First-principles data

We ran r²SCAN on As<sub>2</sub>Co<sub>6</sub>MgP<sub>2</sub> (space group Amm2, no. 38) and found that its magnetisation is 0.22 T and its spin polarisation at Fermi level is 14 %.

When Ca<sub>2</sub>K<sub>3</sub>S<sub>6</sub>U (space group C2/m, no. 12) is calculated with r2SCAN+rVV10, the electron density of states mass is 10 m_e, the effective density of conduction states at 300 K is 8e+20 per cm³, the distance to the next conduction band of its spin is 0.00 eV, the distance to the conduction bottom of the other spin is 0.39 eV, the hole density of states mass is 23 m_e and the effective density of valence states at 300 K is 2.8e+21 per cm³.

When Ag<sub>4</sub>In<sub>3</sub>Mg<sub>2</sub> (space group R-3m, no. 166) is calculated with r²SCAN, the states at the Fermi level per eV per atom of its element (Ag 4d) is 0.033, the states at the Fermi level per eV per atom of its element (In 5s) is 0.059 and the states at the Fermi level per eV per atom of its element (In 5p) is 0.36.

When Ag<sub>2</sub>Ba<sub>2</sub>Zn (space group C2/m, no. 12) is calculated with r²SCAN, the unscreened plasma energy of free electrons is 2.66 eV, the least unscreened plasma energy over polarisations is 2.08 eV, the lowest plasmon is 7.57 eV, the plasmonic quality −ε1/ε2 at 633 nm is 0.90, the sunlight absorbed by an opaque piece is 35 % and the daylight through a 10 nm film is 44 %.

When LiMn<sub>2</sub>O<sub>10</sub>P<sub>2</sub> (space group P1, no. 1) is calculated with r2SCAN+U, the mean Bader basin volume (Li) is 3.1 Å³, the mean Bader basin volume (Mn) is 6.5 Å³, the mean Bader basin volume (P) is 2.7 Å³ and the mean Bader basin volume (O) is 13.7 Å³.

When EuI<sub>12</sub>Sn<sub>5</sub> (space group C2/m, no. 12) is calculated with r2SCAN+rVV10, the magnetisation is 0.11 T.

When CuF<sub>5</sub>Li<sub>2</sub> (space group C2/c, no. 15) is calculated with r²SCAN, the mean Bader basin volume (Li) is 3.0 Å³, the mean Bader basin volume (Cu) is 7.0 Å³ and the mean Bader basin volume (F) is 13.5 Å³.

When Ti5Si2Te2 (space group Cmce) is calculated with r²SCAN, the electrons per atom (filled shells, Te 5p) is 4.4 and the band centre from the Fermi level (filled shells, Te 5p) is -4.53 eV.